Simulation summary

monoclinic ordered Ge₀.₂₅Si₀.₇₅ (C2, #5), (001) plane strained biaxially by -1.5% | GFN1-xTB (tight binding) | strain-induced change in total energy: 4.335 meV per atom | average in-plane normal stress (+ tensile, − compressive): -1.971 GPa